Task: estimate the r2SCAN result for LaN2OTa (space group Pna2_1, No. 33).
Answer: net magnetization 0.00 μB/atom

Task: estimate the r2SCAN result for O2Sc2Se (space group Pnma, No. 62).
Answer: net magnetization 0.00 μB/atom

Task: estimate the r2SCAN+rVV10 result for O11S2V2 (space group C2, No. 5).
Answer: net magnetization 0.00 μB/atom

Task: estimate the r2SCAN result for Lu2MgO6Si (space group P2_1/c, No. 14).
Answer: net magnetization 0.00 μB/atom

Q: What does HSE06 give for Br3RbSn (space group Pnma, No. 62)?
A: The net magnetization is 0.00 μB/atom.

Q: What does PBEsol give for CdHgInO14Ta3Tl2 (space group C2/c, No. 15)?
A: The net magnetization is 0.00 μB/atom.

Task: estimate the r2SCAN result for GaLa2Pd (space group Pmmn, No. 59).
Answer: net magnetization 0.00 μB/atom

Task: estimate the r2SCAN result for Co4NiTe10 (space group C2/m, No. 12).
Answer: net magnetization 0.00 μB/atom

Task: estimate the r2SCAN result for C3NbW2 (space group P-62m, No. 189).
Answer: net magnetization 0.00 μB/atom

Task: estimate the r2SCAN result for AlB2LaO6 (space group R-3, No. 148).
Answer: net magnetization 0.00 μB/atom

Q: What does HSE06 give for Ca3GeO (space group Pnma, No. 62)?
A: The net magnetization is 0.00 μB/atom.

Task: estimate the r2SCAN result for Mn2TiO6 (space group P42/mnm).
Answer: net magnetization 0.00 μB/atom